ScAgS₂ (P3̄m1, No. 164) / DFT (PBEsol) / E_form: -1.25 eV atom⁻¹
BaSrBiAsO6 (R3) / DFT (PBEsol) / E_form: -2.02 eV atom⁻¹
Ga2PSb (C2/m) / RPA@r2SCAN (remark: doubtful: it includes the strain energy of another functional's geometry) / E_form: -0.01 eV atom⁻¹
Rb2AuCl (Cmcm) / TM / E_form: -1.05 eV atom⁻¹
Nb4Co3Ir5 (P2/m) / optB88-vdW (remark: doubtful: it includes the strain energy of another functional's geometry) / E_form: -0.28 eV atom⁻¹
Sc₄Zr₂ZnGaC₂ (I4/mmm, No. 139) / DFT (r2SCAN) / E_form: -0.69 eV atom⁻¹
Ba₄P₂ClBr (P2/m, No. 10) / GAM / E_form: -1.39 eV atom⁻¹
Ta₂Nb₃N₅ (P6̄m2, No. 187) / WC (remark: doubtful: it includes the strain energy of another functional's geometry) / E_form: -1.56 eV atom⁻¹